{"compound": "Cd5OS4", "space_group": "I-4m2", "method": "r2SCAN+D4", "magnetic moment [μB per atom]": 0.0}
{"compound": "WLu6O12", "space_group": "R-3", "method": "HSE06 hybrid DFT", "calculated band gap [eV]": 4.3}